Relaxed structures from a DFT study of an adlayer of EtCp on Ir(100)

They can include metastable forms and reference structures, such as a clean host or a free molecule. Learned potentials proposed many of the starting structures, and made any amorphous part.

A slab (C28H36Ir80), relaxed in rev-vdW-DF2 with the first 48 atoms held:
144
Lattice="10.9144 0 0 0 10.9144 0 0 0 30" pbc="T T F"
Ir 0 0 6
Ir 2.729 0 6
Ir 5.457 0 6
Ir 8.186 0 6
Ir 0 2.729 6
Ir 2.729 2.729 6
Ir 5.457 2.729 6
Ir 8.186 2.729 6
Ir 0 5.457 6
Ir 2.729 5.457 6
Ir 5.457 5.457 6
Ir 8.186 5.457 6
Ir 0 8.186 6
Ir 2.729 8.186 6
Ir 5.457 8.186 6
Ir 8.186 8.186 6
Ir 1.364 1.364 7.929
Ir 4.093 1.364 7.929
Ir 6.822 1.364 7.929
Ir 9.55 1.364 7.929
Ir 1.364 4.093 7.929
Ir 4.093 4.093 7.929
Ir 6.822 4.093 7.929
Ir 9.55 4.093 7.929
Ir 1.364 6.822 7.929
Ir 4.093 6.822 7.929
Ir 6.822 6.822 7.929
Ir 9.55 6.822 7.929
Ir 1.364 9.55 7.929
Ir 4.093 9.55 7.929
Ir 6.822 9.55 7.929
Ir 9.55 9.55 7.929
Ir 0 0 9.859
Ir 2.729 0 9.859
Ir 5.457 0 9.859
Ir 8.186 0 9.859
Ir 0 2.729 9.859
Ir 2.729 2.729 9.859
Ir 5.457 2.729 9.859
Ir 8.186 2.729 9.859
Ir 0 5.457 9.859
Ir 2.729 5.457 9.859
Ir 5.457 5.457 9.859
Ir 8.186 5.457 9.859
Ir 0 8.186 9.859
Ir 2.729 8.186 9.859
Ir 5.457 8.186 9.859
Ir 8.186 8.186 9.859
Ir 1.348 1.367 11.833
Ir 4.087 1.362 11.82
Ir 6.816 1.36 11.83
Ir 9.549 1.352 11.832
Ir 1.358 4.082 11.827
Ir 4.091 4.093 11.791
Ir 6.818 4.081 11.822
Ir 9.55 4.094 11.794
Ir 1.376 6.812 11.828
Ir 4.107 6.822 11.816
Ir 6.842 6.808 11.828
Ir 9.563 6.833 11.825
Ir 4.102 9.549 11.811
Ir 6.833 9.547 11.799
Ir 9.558 9.55 11.84
Ir 1.363 9.558 11.8
Ir 8.203 2.721 13.648
Ir 5.44 5.428 13.648
Ir 2.722 8.209 13.642
Ir 2.768 0.01 13.678
Ir 2.748 2.732 13.652
Ir 5.432 2.746 13.714
Ir 10.882 2.761 13.719
Ir 10.902 5.448 13.653
Ir 2.708 5.489 13.731
Ir 8.162 5.466 13.725
Ir 0.044 8.184 13.722
Ir 5.437 8.176 13.686
Ir 8.212 8.201 13.682
Ir 5.482 10.895 13.665
Ir 8.156 10.911 13.723
Ir 10.897 10.91 13.706
C 3.349 3.127 15.637
C 8.77 3.184 15.623
C 4.943 4.941 15.644
C 10.425 4.929 15.646
C 2.268 8.801 15.618
C 5.988 10.252 15.631
C 1.43 0.1 15.706
C 4.829 3.42 15.7
C 10.26 3.42 15.706
C 2.643 4.408 15.729
C 8.107 4.49 15.726
C 3.574 5.489 15.741
C 9.082 5.526 15.734
C 6.792 8.022 15.729
C 0.755 8.72 15.72
C 5.587 8.816 15.713
C 7.962 8.876 15.682
C 0.273 10.14 15.688
C 2.648 10.241 15.692
C 7.504 10.306 15.722
H 1.392 1.135 16.015
H 6.815 6.984 16.049
H 1.646 4.475 16.129
H 8.394 2.369 16.238
H 7.124 4.592 16.159
H 3.379 6.442 16.229
H 8.92 6.507 16.171
H 8.861 8.608 16.238
H 5.469 0.02 16.314
H 3.009 2.296 16.269
H 0.25 5.382 16.307
H 5.654 5.414 16.332
H 2.796 8.132 16.311
H 4.711 8.5 16.283
H 10.294 10.401 16.252
H 3.521 10.574 16.256
H 9.017 0.413 16.939
H 5.215 1.693 16.904
H 10.586 1.684 16.934
C 5.462 2.764 16.924
H 6.555 2.833 16.894
H 0.917 6.963 16.932
C 7.949 0.155 16.968
H 7.404 1.104 16.998
H 1.022 2.817 16.988
C 10.839 2.755 16.957
H 10.208 7.646 16.964
C 0.359 7.912 16.954
H 3.866 3.294 18.337
H 9.186 3.283 18.301
C 4.963 3.356 18.252
C 10.284 3.357 18.258
C 0.69 8.644 18.265
H 1.755 8.92 18.316
H 6.582 10.052 18.346
C 7.649 10.314 18.273
H 5.245 4.415 18.359
H 10.55 4.42 18.36
H 8.228 9.381 18.352
H 0.101 9.567 18.374
H 7.901 0.025 19.143
H 5.397 2.809 19.103
H 10.691 2.824 19.131
H 0.468 8.001 19.131

A slab (C35H45Ir80), relaxed in rev-vdW-DF2 with the first 48 atoms held:
160
Lattice="10.9144 0 0 0 10.9144 0 0 0 30" pbc="T T F"
Ir 0 0 6
Ir 2.729 0 6
Ir 5.457 0 6
Ir 8.186 0 6
Ir 0 2.729 6
Ir 2.729 2.729 6
Ir 5.457 2.729 6
Ir 8.186 2.729 6
Ir 0 5.457 6
Ir 2.729 5.457 6
Ir 5.457 5.457 6
Ir 8.186 5.457 6
Ir 0 8.186 6
Ir 2.729 8.186 6
Ir 5.457 8.186 6
Ir 8.186 8.186 6
Ir 1.364 1.364 7.929
Ir 4.093 1.364 7.929
Ir 6.822 1.364 7.929
Ir 9.55 1.364 7.929
Ir 1.364 4.093 7.929
Ir 4.093 4.093 7.929
Ir 6.822 4.093 7.929
Ir 9.55 4.093 7.929
Ir 1.364 6.822 7.929
Ir 4.093 6.822 7.929
Ir 6.822 6.822 7.929
Ir 9.55 6.822 7.929
Ir 1.364 9.55 7.929
Ir 4.093 9.55 7.929
Ir 6.822 9.55 7.929
Ir 9.55 9.55 7.929
Ir 0 0 9.859
Ir 2.729 0 9.859
Ir 5.457 0 9.859
Ir 8.186 0 9.859
Ir 0 2.729 9.859
Ir 2.729 2.729 9.859
Ir 5.457 2.729 9.859
Ir 8.186 2.729 9.859
Ir 0 5.457 9.859
Ir 2.729 5.457 9.859
Ir 5.457 5.457 9.859
Ir 8.186 5.457 9.859
Ir 0 8.186 9.859
Ir 2.729 8.186 9.859
Ir 5.457 8.186 9.859
Ir 8.186 8.186 9.859
Ir 1.375 1.358 11.784
Ir 4.085 1.372 11.816
Ir 6.816 1.383 11.792
Ir 9.535 1.369 11.809
Ir 1.368 4.079 11.802
Ir 4.107 4.078 11.824
Ir 9.531 4.082 11.826
Ir 1.358 6.828 11.813
Ir 4.103 6.829 11.796
Ir 9.543 6.823 11.826
Ir 1.369 9.528 11.821
Ir 4.09 9.544 11.821
Ir 6.825 9.528 11.825
Ir 9.546 9.535 11.819
Ir 6.848 4.104 11.859
Ir 6.854 6.814 11.87
Ir 5.462 0 13.624
Ir 8.143 0.027 13.648
Ir 10.888 0.008 13.62
Ir 0.022 2.706 13.646
Ir 0.021 5.446 13.594
Ir 2.732 5.439 13.626
Ir 2.75 0.002 13.681
Ir 2.694 2.738 13.713
Ir 5.418 2.744 13.715
Ir 8.222 2.692 13.749
Ir 5.434 5.49 13.671
Ir 2.712 8.19 13.721
Ir 5.46 8.165 13.714
Ir 10.906 8.193 13.691
Ir 8.186 8.251 13.744
Ir 8.247 5.466 13.771
H 8.651 4.048 15.543
C 5.921 0.498 15.615
C 0.229 0.622 15.616
C 7.421 0.556 15.588
C 0.573 2.07 15.61
C 3.277 5.788 15.627
C 4.744 6.054 15.61
C 1.476 10.795 15.636
C 2.597 0.771 15.686
C 5.451 1.901 15.697
C 2.084 2.179 15.74
C 6.585 2.776 15.702
H 10.631 6.958 15.736
C 2.59 7.072 15.714
H 8.295 7.381 15.73
C 4.922 7.556 15.726
C 3.55 8.136 15.724
C 7.825 1.985 15.8
C 10.396 8.04 15.81
C 8.834 5.085 15.903
C 8.94 8.283 15.876
H 1.518 9.758 15.921
H 0.176 4.784 15.974
H 6.536 3.784 16.099
H 1.579 7.127 16.091
H 10.287 0.233 16.167
H 3.493 0.478 16.232
H 4.538 2.176 16.207
H 2.902 4.966 16.224
H 3.386 9.095 16.22
H 7.945 10.75 16.223
H 0.008 2.717 16.289
H 5.311 5.442 16.322
H 5.446 10.682 16.282
C 10.189 5.129 16.49
H 6.747 7.575 16.858
C 5.747 8.007 16.913
H 5.865 9.097 16.883
C 2.449 2.942 17.018
H 3.485 3.316 17.028
H 6.892 5.54 16.986
C 7.972 5.487 17.017
C 0.035 8.659 16.992
C 8.596 2.17 17.115
H 1.795 3.823 17.087
C 8.717 9.049 17.053
H 9.395 1.423 17.172
H 9.067 3.153 17.215
H 1.059 8.571 17.354
H 7.752 9.308 17.474
C 9.938 9.26 17.733
C 10.124 5.536 17.807
C 8.735 5.76 18.122
H 7.164 0.979 18.291
H 2.913 1.236 18.324
H 1.195 1.696 18.313
C 7.665 1.96 18.322
C 2.223 2.092 18.279
H 1.3 5.516 18.273
H 4.992 6.522 18.346
C 5.117 7.614 18.259
H 6.889 2.739 18.37
H 4.125 8.072 18.398
C 0.337 5.705 18.777
H 10.039 0.12 18.932
H 8.353 6.074 19.096
H 0.372 6.761 19.108
H 5.759 7.941 19.092
C 10.111 9.938 19.062
H 2.382 2.698 19.183
H 8.246 2.014 19.256
H 0.22 9.747 19.426
H 0.158 3.744 19.72
H 8.063 9.732 19.801
C 0.203 4.804 20.013
C 9.091 9.494 20.115
H 9.146 8.407 20.28
H 10.197 5.033 20.568
H 1.054 4.937 20.699
H 9.27 9.999 21.076

A slab (C35H45Ir80), relaxed in rev-vdW-DF2 with the first 48 atoms held:
160
Lattice="10.9144 0 0 0 10.9144 0 0 0 30" pbc="T T F"
Ir 0 0 6
Ir 2.729 0 6
Ir 5.457 0 6
Ir 8.186 0 6
Ir 0 2.729 6
Ir 2.729 2.729 6
Ir 5.457 2.729 6
Ir 8.186 2.729 6
Ir 0 5.457 6
Ir 2.729 5.457 6
Ir 5.457 5.457 6
Ir 8.186 5.457 6
Ir 0 8.186 6
Ir 2.729 8.186 6
Ir 5.457 8.186 6
Ir 8.186 8.186 6
Ir 1.364 1.364 7.929
Ir 4.093 1.364 7.929
Ir 6.822 1.364 7.929
Ir 9.55 1.364 7.929
Ir 1.364 4.093 7.929
Ir 4.093 4.093 7.929
Ir 6.822 4.093 7.929
Ir 9.55 4.093 7.929
Ir 1.364 6.822 7.929
Ir 4.093 6.822 7.929
Ir 6.822 6.822 7.929
Ir 9.55 6.822 7.929
Ir 1.364 9.55 7.929
Ir 4.093 9.55 7.929
Ir 6.822 9.55 7.929
Ir 9.55 9.55 7.929
Ir 0 0 9.859
Ir 2.729 0 9.859
Ir 5.457 0 9.859
Ir 8.186 0 9.859
Ir 0 2.729 9.859
Ir 2.729 2.729 9.859
Ir 5.457 2.729 9.859
Ir 8.186 2.729 9.859
Ir 0 5.457 9.859
Ir 2.729 5.457 9.859
Ir 5.457 5.457 9.859
Ir 8.186 5.457 9.859
Ir 0 8.186 9.859
Ir 2.729 8.186 9.859
Ir 5.457 8.186 9.859
Ir 8.186 8.186 9.859
Ir 1.374 1.357 11.785
Ir 4.084 1.372 11.816
Ir 6.816 1.383 11.792
Ir 9.535 1.368 11.81
Ir 1.367 4.079 11.802
Ir 4.107 4.077 11.823
Ir 9.531 4.082 11.827
Ir 1.357 6.829 11.814
Ir 4.103 6.829 11.796
Ir 9.542 6.823 11.826
Ir 1.368 9.528 11.822
Ir 4.089 9.544 11.821
Ir 6.825 9.527 11.824
Ir 9.546 9.535 11.819
Ir 6.847 4.103 11.859
Ir 6.853 6.813 11.87
Ir 5.461 -0.001 13.623
Ir 8.143 0.026 13.648
Ir 10.887 0.007 13.622
Ir 0.022 2.705 13.647
Ir 0.02 5.446 13.594
Ir 2.732 5.439 13.625
Ir 2.749 0.001 13.681
Ir 2.693 2.737 13.712
Ir 5.417 2.744 13.715
Ir 8.221 2.691 13.749
Ir 5.433 5.49 13.671
Ir 2.711 8.191 13.72
Ir 5.459 8.165 13.714
Ir 10.904 8.191 13.694
Ir 8.184 8.251 13.742
Ir 8.246 5.466 13.769
H 8.639 4.05 15.54
C 5.92 0.493 15.615
C 0.226 0.621 15.619
C 7.421 0.553 15.589
C 0.573 2.069 15.611
C 3.278 5.789 15.625
C 4.744 6.057 15.61
C 1.472 10.793 15.638
C 2.595 0.768 15.687
C 5.449 1.895 15.696
C 2.084 2.177 15.737
C 6.58 2.772 15.701
H 10.611 6.947 15.748
C 2.588 7.07 15.711
H 8.273 7.4 15.715
C 4.919 7.56 15.726
C 3.545 8.136 15.723
C 7.822 1.983 15.8
C 10.39 8.032 15.81
C 8.826 5.086 15.898
C 8.937 8.285 15.887
H 1.513 9.755 15.923
H 0.166 4.769 15.97
H 6.53 3.78 16.1
H 1.575 7.121 16.084
H 10.284 0.233 16.17
H 3.491 0.473 16.233
H 4.535 2.168 16.205
H 2.904 4.967 16.222
H 3.379 9.095 16.22
H 7.944 10.747 16.224
H 0.01 2.716 16.292
H 5.311 5.446 16.322
H 5.445 10.677 16.28
C 10.181 5.116 16.487
H 6.74 7.577 16.866
C 5.74 8.011 16.916
H 5.862 9.101 16.886
C 2.456 2.949 17.006
H 3.491 3.327 17.005
C 7.966 5.489 17.013
H 6.887 5.552 16.979
C 0.041 8.646 16.993
C 8.591 2.173 17.115
H 1.8 3.828 17.072
C 8.724 9.043 17.066
H 9.392 1.428 17.175
H 9.059 3.157 17.212
H 1.07 8.549 17.337
H 7.766 9.306 17.503
C 9.953 9.248 17.741
C 10.117 5.512 17.808
C 8.729 5.749 18.122
H 7.17 0.978 18.301
H 2.934 1.256 18.321
H 1.215 1.714 18.32
C 7.659 1.966 18.322
C 2.242 2.11 18.276
H 1.29 5.464 18.285
H 4.974 6.53 18.346
C 5.103 7.62 18.259
H 6.873 2.735 18.358
H 4.112 8.083 18.394
C 0.325 5.647 18.788
H 9.863 0.099 18.938
H 1.355 10.216 19.031
H 8.349 6.06 19.097
H 0.365 6.693 19.146
H 5.743 7.946 19.095
C 10.105 9.942 19.065
H 2.407 2.723 19.174
H 8.236 2.038 19.257
H 0.12 3.664 19.677
C 0.576 9.815 19.697
H 9.338 9.556 19.762
H 0.826 8.765 19.91
C 0.175 4.714 19.998
H 10.168 4.939 20.554
H 0.627 10.372 20.643
H 1.023 4.82 20.692

A slab (Ir80), relaxed in rev-vdW-DF2 with the first 48 atoms held:
80
Lattice="10.9144 0 0 0 10.9144 0 0 0 30" pbc="T T F"
Ir 0 0 6
Ir 2.729 0 6
Ir 5.457 0 6
Ir 8.186 0 6
Ir 0 2.729 6
Ir 2.729 2.729 6
Ir 5.457 2.729 6
Ir 8.186 2.729 6
Ir 0 5.457 6
Ir 2.729 5.457 6
Ir 5.457 5.457 6
Ir 8.186 5.457 6
Ir 0 8.186 6
Ir 2.729 8.186 6
Ir 5.457 8.186 6
Ir 8.186 8.186 6
Ir 1.364 1.364 7.929
Ir 4.093 1.364 7.929
Ir 6.822 1.364 7.929
Ir 9.55 1.364 7.929
Ir 1.364 4.093 7.929
Ir 4.093 4.093 7.929
Ir 6.822 4.093 7.929
Ir 9.55 4.093 7.929
Ir 1.364 6.822 7.929
Ir 4.093 6.822 7.929
Ir 6.822 6.822 7.929
Ir 9.55 6.822 7.929
Ir 1.364 9.55 7.929
Ir 4.093 9.55 7.929
Ir 6.822 9.55 7.929
Ir 9.55 9.55 7.929
Ir 0 0 9.859
Ir 2.729 0 9.859
Ir 5.457 0 9.859
Ir 8.186 0 9.859
Ir 0 2.729 9.859
Ir 2.729 2.729 9.859
Ir 5.457 2.729 9.859
Ir 8.186 2.729 9.859
Ir 0 5.457 9.859
Ir 2.729 5.457 9.859
Ir 5.457 5.457 9.859
Ir 8.186 5.457 9.859
Ir 0 8.186 9.859
Ir 2.729 8.186 9.859
Ir 5.457 8.186 9.859
Ir 8.186 8.186 9.859
Ir 1.364 1.364 11.821
Ir 4.093 1.364 11.821
Ir 6.822 1.364 11.821
Ir 9.55 1.364 11.821
Ir 1.365 4.093 11.821
Ir 4.093 4.093 11.821
Ir 6.822 4.093 11.82
Ir 9.55 4.093 11.82
Ir 1.365 6.822 11.821
Ir 4.093 6.822 11.821
Ir 6.821 6.822 11.82
Ir 9.55 6.822 11.82
Ir 1.364 9.55 11.821
Ir 4.093 9.55 11.821
Ir 6.822 9.55 11.821
Ir 9.55 9.55 11.821
Ir 0 0 13.641
Ir 2.729 0 13.641
Ir 5.457 0 13.641
Ir 8.186 0 13.641
Ir 0 2.729 13.641
Ir 2.729 2.729 13.641
Ir 5.457 2.729 13.641
Ir 8.186 2.729 13.641
Ir 0 5.457 13.64
Ir 2.729 5.457 13.641
Ir 5.458 5.457 13.641
Ir 8.186 5.458 13.639
Ir 0 8.186 13.64
Ir 2.729 8.186 13.641
Ir 5.458 8.186 13.641
Ir 8.186 8.185 13.64
